DFT results

With rev-vdW-DF2, we obtain for the reaction MoO2(acac)2* → MoO(acac)2* + O* on Mo(110) precovered with 1.7 acac per nm² (1.75 nm² cell, acac: acetylacetonate) (remark: the saddle has no imaginary mode on a rigid slab; the layer rearranges into a higher form than its reference, and a lower one may exist; the search may have missed a lower arrangement of the layer) a Mo-O bond length in the transition state (breaking bond) of 2.27 Å, a q<sub>ads</sub>(TS), net Bader charge of -3.33 e and a ΔE<sub>ZPE</sub>‡ for the forward reaction of -0.06 eV.